MoV5 [P-3m1, no. 164], (0001)-plane biaxial strain: +2.4% by HSE06 (remark: doubtful) => energy relative to the unstrained cell 12.72 meV/atom